cubic Ag2O (Pn-3m) (at 2 GPa) was studied in HSEsol, where its computed band gap equals 1.17 eV. In experiments on Ag2O (Pn-3m) at ambient pressure, the band gap is 1.2 eV (approximate value).